First-principles data

reaction of gaseous Ni(PF$_3$)$_4$ with 2 SiH$_2$I$_2$(g) to give solid NiSi$_2$, 4 PF$_3$(g) and 4 HI(g)
functional: rev-vdW-DF2
remark: this method missed its lab check, putting depositions too far uphill
Δ$_r$G at 200 °C, p$_i$ = 1 bar for every gas: -0.66 eV

o-HfO$_2$ [#29], F substitutional on O next to a Zr substitutional on Hf, charge 0, spin 1/2, on the O site with 3 Hf at a mean 2.10 Å, about C1 symmetry, nucleus: Hf with 7 O at 2.04 to 2.26 Å, 3.48 Å from the atom with the most spin
functional: DD-PBE0 on HSE06 geometries
remark: the electron may be partly the host's own
integrated spin magnetization in the atom's Voronoi volume: 0.007 electrons

amorphous mixed oxide of indium, gallium and zinc in the atomic proportions 2:1:2, O atom (bonded to 3 In and 1 Zn; 3.21 Å from the defect) (the lower in coupling of 2 such) at an O vacancy with one H 2.2 Å away (charge -1; as H on metal; the missing O was bonded to 2 In and 1 Zn; the metals nearest to the vacant site are Zn at 1.7 Å, In at 2.0 Å, In at 2.4 Å, Zn at 2.9 Å and Ga at 3.5 Å)
functional: DFT (r2SCAN)
remark: such values missed their lab check; a learned potential made the glass; metals trap two of the electrons, and in HSE06 such forms are almost never as stable as charge +1; the sign means little, as η is near 1
oxygen-17 quadrupolar coupling C_Q: -2.09 MHz
electric field gradient asymmetry parameter: 0.98

Al(N(CH$_3$)$_2$)3(ads) + ZrF$_4$(ads) → Al(N(CH$_3$)$_2$)3F(ads) + ZrF$_3$(ads) on Al-terminated D0₂₃-ZrAl$_3$(110)
functional: rev-vdW-DF2
r(Zr···F) of the scissile bond in the transition structure: 3.40 Å
transition-state Al–F distance for the bond being formed: 2.02 Å
magnitude of the imaginary vibrational wavenumber at the saddle point, slab kept rigid: 37 cm⁻¹
net atomic Bader charges summed over the adsorbate in the transition state: -2.03 e
zero-point vibrational energy correction to the forward reaction barrier: -0.02 eV

α-Al2O3 [R-3c], Ga on Al's site next to a vacancy of Al, charge -2, spin 1/2, about C1 symmetry, nucleus: Al with 6 O at 1.83 to 1.96 Å, 1.86 Å from the atom with the most spin
functional: PBEsol on HSE06 geometries
²⁷Al quadrupolar coupling constant: -2.24 MHz
integrated spin magnetization in the atom's Voronoi volume: -0.004 electrons

a regular Hf-O bond near the interface of HfO2 on GaAs(110), 1.8 Å into the amorphous HfO2 from interface 1, the upper (110) face of GaAs against HfO2, total charge 0, reaction: Hf-O + H2 → Hf-H + H-O
functional: HISS
remark: one path at one site in one model; the reactants have a lower arrangement; not checked against measurements
energy of the initial state with respect to the neutral site plus free H$_2$: 0.55 eV

CCC on Al/Ru-terminated RuAl(110)
functional: optB88-vdW//rev-vdW-DF2
remark: the same calculation in rev-vdW-DF2 missed its lab check
ΔE$_f$ [CH$_4$(g)/H$_2$(g) reference]: 4.86 eV

H-loss step CH$_2$CCHCCH* → CH$_2$CCHCC* + H* on the ScSi(010) slab (Sc/Si-terminated, bulk cell edges c < a < b)
functional: rev-vdW-DF2
remark: this method missed its lab check
forward activation barrier from the adsorbed reactant: 1.52 eV
E$_{TS}$ − E(gas-phase reactant): -2.11 eV

amorphous In-Ga oxide (In:Ga = 2:1), In atom (bonded to 7 O; 3.94 Å from the defect) at an O vacancy holding one H (charge +1; as H on metal; the missing O was bonded to 4 In; nearest metals In at 2.0 Å, In at 2.2 Å, In at 2.3 Å, In at 2.6 Å and In at 3.6 Å)
functional: DFT (r2SCAN)
remark: not checked against measurements; a learned potential made the glass; without the cell's charged background, about 0.2 eV higher per unit of positive charge; with the core hole its sign may differ
initial-state contribution to the In 1s binding energy shift from the average over In atoms in the defect-free film: -0.17 eV
In 1s binding energy shift in the initial-state approximation, relative to the same atom without the defect: 0.15 eV

wurtzite AlN [P63mc], Ca on Al's site next to a vacancy of N, charge +2, atom: N with 3 Al at 1.83 to 1.84 Å and 1 Ca at 2.21 Å, 2.2 Å from the defect
functional: r²SCAN ΔSCF
remark: such values missed their lab check
N 1s BE shift vs. pristine crystal: -0.22 eV
initial-state term of ΔE$_B$(N 1s) (defective minus perfect crystal): -0.11 eV
core-hole screening component of the nitrogen 1s XPS chemical shift vs. the defect-free crystal: -0.11 eV

H abstraction from N$_2$H$_4$* forming NH$_2$NH* and H* on Ir(111) functionalized with 1.9 acac per nm², 1.61 nm² cell, acac: acetylacetonate
functional: RPBE//rev-vdW-DF2
remark: not checked against measurements
reaction energy for separately adsorbed reactants and products: 0.25 eV

low-cristobalite SiO$_2$(101) (single-silanol coverage: 4.9 nm⁻²), band of the bend of OH bonded to Si (mixed with the Si-O stretch of OH bonded to Si; motion of the slab's own bonds; the 3rd highest in wavenumber of 3 such; 2 modes per cell) at the reacting site before the step Hf-O-H* + ZrCl4 → Hf-O-ZrCl3* + HCl (earlier: HfCl4 binds at O-H and loses Cl as HCl, then H2O replaces the grafted group's Cl with OH, releasing HCl (three times)), cell area 1.6 nm²
functional: r²SCAN+rVV10
remark: such values missed their lab check in r2SCAN+rVV10
intensity-weighted mean harmonic frequency: 886 cm⁻¹

reaction HI* → H* + I* on Si-terminated NbSi$_2$(10$\bar{1}$2) precovered with 9.8 Si per nm², surface cell area 1.53 nm²
functional: r²SCAN+rVV10//rev-vdW-DF2
remark: the same calculation in rev-vdW-DF2 missed its lab check on clean surfaces' barriers; an adsorbed state may be short-lived; no saddle, as the path falls straight to the products; the top lies below the separated reactants or products
maximum energy along the proposed reaction path, relative to the adsorbed reactant: -0.09 eV

bixbyite In2O3 [Ia-3], La on In's site, on the 24d site with 6 O neighbours at a mean 2.19 Å
functional: DFT (r2SCAN)
remark: this charge state isn't settled
Bader charge on La for defect charge state q = +2: 2.10 e

amorphous In-Zn-O with In:Zn = 1:5, O atom (bonded to 4 Zn; 2.72 Å from the defect) at interstitial H (charge -1; as a hydroxyl; nearest metals Zn at 2.4 Å, Zn at 2.4 Å, Zn at 2.4 Å, Zn at 2.6 Å and Zn at 2.7 Å)
functional: HSE06 on r²SCAN geometries
remark: such values missed their lab check; a learned potential made the glass; metals trap two of the electrons, and in HSE06 such forms are almost never as stable as charge +1; includes a lasting rearrangement of the glass
oxygen-17 quadrupolar coupling C_Q: -2.19 MHz

cubic Y2O3 [Ia-3], vacancy of Y next to interstitial H, charge -2, C1 symmetry, local vibrational mode: the highest of 3 found about its light atoms, mainly a stretch of O-H
functional: DFT (r2SCAN)
harm. freq.: 3578 cm⁻¹
harmonic frequency with the defect's H replaced by D: 2606 cm⁻¹
ω$_{harm}$ (¹⁶O→¹⁸O, one O at 0.97 Å from defect H): 3567 cm⁻¹

low-density a-InGaZnO$_4$ (ρ = 5.24 g/cm³), O atom (bonded to 2 In and 2 Zn; 2.57 Å from the defect) at an O vacancy holding one H (charge -1; as H on metal; the missing O was bonded to 2 In and 1 Zn; nearest metals In at 1.5 Å, In at 1.8 Å, Zn at 2.1 Å, Ga at 3.3 Å and Zn at 3.5 Å)
functional: LAK on r²SCAN geometries
remark: such values missed their lab check; a learned potential made the glass; it may ionize in a larger cell; metals trap two of the electrons, and in HSE06 such forms are almost never as stable as charge +1
oxygen-17 quadrupolar coupling C_Q: -2.09 MHz

bare Mo(110), ordered monolayer of the sulfonic acid C6H6O3S (R-SO3H → RSO3* + ½ H2, R = phenyl), 4.77 molecules per nm², 2 per cell
functional: rev-vdW-DF2
remark: this kind of calculation missed its lab check; such changes were mostly too negative
Φ$_{coated}$ − Φ$_{uncoated}$: -2.87 eV

Rh [#225], interstitial N-N pair, 108-site supercell, N–N distance 2.88 Å, 2 shared host neighbors, each N coordinated by 6 Rh
functional: PBEsol on rescaled r²SCAN geometries
remark: not checked against measurements
binding energy (positive for attraction): -0.246 eV

4H-SiC, F substitutional on C next to the C vacancy, kk configuration on C sites, total magnetic moment 0 μ_B for q = +3 and 1 μ_B for q = +2, metastable configuration for q = +3
functional: HISS
remark: such values missed their lab check
emission linewidth at 0 K for electron capture by the +3 charge state: 0.42 eV
emission FWHM at 0 K for hole capture in charge state +2: 0.42 eV

beta-Si$_3$N$_4$, Rh at an interstitial site, charge 0, spin 1/2, about C1 symmetry, nucleus: Si with 4 N at 1.73 to 1.75 Å, 3.18 Å from the atom with the most spin
functional: PBEsol on HSE06 geometries
remark: the isotropic part lacks core polarization
²⁹Si isotropic hyperfine coupling constant: 1.94 MHz
²⁹Si anisotropic hyperfine parameter b (with A∥ = a + 2b): -0.39 MHz

Ga vacancy near the Al$_2$SiO$_5$/GaN(0001) interface, 6.1 Å into the GaN from interface 1 (Ga-face (0001) GaN against Al$_2$SiO$_5$), site bonded to 4 N
functional: hybrid DFT (HSE06)
remark: one site in one model; a metastable level; the defect moves or rebonds away from this site; not converged with the cell's size; this method missed its lab check
+3/0 trap level above the GaN valence band edge: 1.14 eV

amorphous Ga-Zn-O with Ga:Zn = 1:2, O atom (neighbours Ga at 1.96 Å (which has 4 O), Zn at 2.02 Å (4 O), Ga at 2.07 Å (4 O), Zn at 2.10 Å (4 O); 2.48 Å from the defect) at an O vacancy (charge +2; the missing O was bonded to 1 Ga and 3 Zn; nearest metals Ga at 2.1 Å, Zn at 2.3 Å, Zn at 2.4 Å, Zn at 2.5 Å and Zn at 3.2 Å)
functional: LAK with a full core hole on r²SCAN geometries
remark: such values missed their lab check; a learned potential made the glass
E$_{onset}$(with defect) − E$_{onset}$(without defect) for the same atom's O K-edge absorption: 0.04 eV
centre-of-gravity shift of the O K-edge absorption spectrum with respect to the same atom in the defect-free cell: -0.21 eV

amorphous Ga-Zn-O with Ga:Zn = 1:1, O atom (bonded to 2 Ga and 1 Zn; 3.22 Å from the defect) at interstitial H (charge -1; as a hydroxyl; nearest metals Zn at 2.5 Å, Zn at 2.6 Å, Zn at 3.0 Å, Ga at 3.0 Å and Zn at 3.2 Å)
functional: HSE06 on r²SCAN geometries
remark: such values missed their lab check; a learned potential made the glass; metals trap two of the electrons
oxygen-17 quadrupolar coupling C_Q: 4.37 MHz